Simulation summary

C on Ga's site with added H near the interface of Al2O3 on GaN(0001), 3.3 Å inside GaN from interface 1, Al₂O₃/GaN on the (0001) Ga face by HSE (remark: one site in one model; shallow levels aren't counted; the passivant doesn't stay bonded at the defect; includes a wider rearrangement of the stack) -> q(EF = E_VBM), GaN 4 e, stable charge q at the GaN conduction-band edge Fermi level position 0.00 e